Calculated properties

With hybrid DFT (HSE06), we obtain for rhombohedral Ba4HfO6 in R-3c (+1.5% uniaxial strain along [0001]) a calculated band gap of 4.59 eV.

Calculations on CsCl-type PtAl with DFT-PBE yield a density of states within about 0.2 eV of the Fermi level of 0.331 states/eV per atom and a mean Fermi velocity of 10.09 10⁵ m/s.